Task: estimate the GW (G0W0 from HSE06) result for O1-cobalt dioxide.
Answer: calculated smallest valence-to-conduction band separation at the same k-point 2.35 eV, calculated band gap with SOC 2.00 eV, renormalisation factor Z at the valence-band maximum 0.72 and quasiparticle weight at the conduction band minimum 0.70

Task: estimate the r²SCAN+rVV10 result for Br4 Hg1 K1 Na1 [P21/m, monoclinic].
Answer: calculated smallest valence-to-conduction band separation at the same k-point 2.72 eV and calculated band gap with SOC 2.64 eV

Task: estimate the r2SCAN result for Ba1 Ce1 Ni1 S3 [Cmcm, orthorhombic].
Answer: calculated smallest valence-to-conduction band separation at the same k-point 0.20 eV

Task: estimate the HSE06 result for RbTiPo2 [C2/c].
Answer: calculated smallest valence-to-conduction band separation at the same k-point 1.68 eV and calculated band gap with SOC 1.61 eV

Task: estimate the HSE06 result for I1 Nb2 Te6 [P21/c, monoclinic].
Answer: calculated smallest valence-to-conduction band separation at the same k-point 1.03 eV, calculated band gap with SOC 0.93 eV and calculated Eg^dir (with SOC) 0.93 eV

Q: What does HSE06 give for Cs2UCl6 [P-3m1]?
A: The calculated smallest valence-to-conduction band separation at the same k-point is 3.28 eV.

Q: What does HSE06 give for C6H14N4O4S [C2/c]?
A: The calculated smallest valence-to-conduction band separation at the same k-point is 6.43 eV and the calculated band gap with SOC is 6.43 eV.

Task: estimate the HSE06 result for Ag1 Mn2 O6 Pa1 [R3, rhombohedral].
Answer: calculated smallest valence-to-conduction band separation at the same k-point 1.90 eV and calculated band gap with SOC 1.57 eV

Task: estimate the HSE06 result for Ca5 Mn1 P4 [Cm, monoclinic].
Answer: calculated smallest valence-to-conduction band separation at the same k-point 2.08 eV

Task: estimate the HSE06 result for thallium(I) arsenate (Tl3AsO4) [P63, hexagonal].
Answer: calculated smallest valence-to-conduction band separation at the same k-point 3.58 eV, calculated band gap with SOC 3.30 eV and calculated Eg^dir (with SOC) 3.50 eV

Q: What does HSE06 give for HfZr2Pd4Sb4 [I-42m]?
A: The calculated smallest valence-to-conduction band separation at the same k-point is 1.40 eV, the calculated band gap with SOC is 0.76 eV and the calculated Eg^dir (with SOC) is 1.33 eV.

Q: What does r²SCAN+U give for Sr3Fe2Ge3O12 [Ia-3d]?
A: The calculated smallest valence-to-conduction band separation at the same k-point is 2.81 eV.

Q: What does HSE06 give for SrAgPuS3 [Cmcm]?
A: The calculated smallest valence-to-conduction band separation at the same k-point is 2.03 eV.

Q: What does r²SCAN+U give for NaBaPuCl6 [P-31c]?
A: The calculated smallest valence-to-conduction band separation at the same k-point is 2.06 eV and the calculated band gap with SOC is 1.90 eV.

Q: What does r²SCAN+rVV10 give for Ag(BF4)2 [C2/m]?
A: The calculated smallest valence-to-conduction band separation at the same k-point is 1.11 eV.

Q: What does r²SCAN+U+rVV10 give for Br6 Cr1 K1 Sc1 [C2/c, monoclinic]?
A: The calculated smallest valence-to-conduction band separation at the same k-point is 1.41 eV.

Task: estimate the HSE06 result for CuC10O2N2H8S2 [P-1, triclinic].
Answer: calculated smallest valence-to-conduction band separation at the same k-point 2.86 eV

Task: estimate the HSE06 result for Cl6 Cs1 Hg1 Sb1 [P312, trigonal].
Answer: calculated smallest valence-to-conduction band separation at the same k-point 3.69 eV, calculated band gap with SOC 3.47 eV and calculated Eg^dir (with SOC) 3.68 eV

Q: What does HSE06 give for Ba1 N6 Zr4 [Cmcm, orthorhombic]?
A: The calculated smallest valence-to-conduction band separation at the same k-point is 1.26 eV and the calculated band gap with SOC is 1.25 eV.

Task: estimate the HSE06 result for Cs2 O4 Pm1 Tb1 [P2/m, monoclinic] (remark: 4f levels left out).
Answer: calculated smallest valence-to-conduction band separation at the same k-point 3.92 eV

Q: What does r2SCAN give for Cu3 La3 Sb4 [I-43d, cubic]?
A: The calculated smallest valence-to-conduction band separation at the same k-point is 0.43 eV and the calculated band gap with SOC is 0.32 eV.

Task: estimate the HSE06 result for Br6 Ga1 In1 Th1 [P-31c, trigonal].
Answer: calculated smallest valence-to-conduction band separation at the same k-point 3.71 eV, calculated band gap with SOC 3.42 eV and calculated Eg^dir (with SOC) 3.65 eV

Q: What does r2SCAN give for Cu1 Se2 Y1 [P2/m, monoclinic]?
A: The calculated smallest valence-to-conduction band separation at the same k-point is 1.41 eV.

In experiments on PbTe (Fm-3m), the smallest direct gap is 0.32 eV (rocksalt, 300 K, direct) and the band gap is 0.3 eV (approximate).
Task: estimate the HSE06 result for B1 lead telluride.
Answer: calculated smallest valence-to-conduction band separation at the same k-point 1.15 eV, calculated band gap with SOC 0.19 eV and calculated Eg^dir (with SOC) 0.19 eV